Computed values

Q: What does ωB97M-V//ωB97X-D3(BJ) give for the gas-phase dissociation C2HF⁻ → C2H⁻ + F (parent molecule: fluoroacetylene) (remark: not checked against measurements; the ion is at best metastable)?
A: The fragmentation energy at 0 K is 2.33 eV.

Task: estimate the ωB97M-V//ωB97X-D3(BJ) result for the gas-phase dissociation LaO(OH)⁻ → LaO⁻ + OH (remark: not checked against measurements).
Answer: fragmentation energy at 0 K 4.36 eV

Q: What does ωB97M-V//ωB97X-D3(BJ) give for the gas-phase dissociation BCl2(StBu)⁺ → BCl2⁺ + StBu (remark: not checked against measurements)?
A: The fragmentation energy at 0 K is 2.56 eV.

Task: estimate the ωB97M-V//ωB97X-D3(BJ) result for the gas-phase dissociation HfH(iPr)3⁺ (rearranged) → Hf(iPr)3 + H⁺ (remark: not checked against measurements).
Answer: fragmentation energy at 0 K 9.78 eV

Q: What does ωB97M-V//ωB97X-D3(BJ) give for RuF2⁻(g) → RuF(g) + F⁻(g) (remark: not checked against measurements)?
A: The fragmentation energy at 0 K is 3.72 eV.

Task: estimate the ωB97M-V//ωB97X-D3(BJ) result for the gas-phase dissociation SnMe3I⁻ → SnMe2I + CH3⁻ (remark: not checked against measurements).
Answer: fragmentation energy at 0 K 3.38 eV

Task: estimate the ωB97M-V//ωB97X-D3(BJ) result for the gas-phase fragmentation of ZnF(OH)⁺ to F⁺ and neutral Zn(OH) (remark: not checked against measurements).
Answer: fragmentation energy at 0 K 11.32 eV

Q: What does ωB97M-V//ωB97X-D3(BJ) give for H loss from GeH3(OH)⁺ to give GeH2(OH)⁺ in the gas phase (remark: not checked against measurements)?
A: The fragmentation energy at 0 K is 0.34 eV.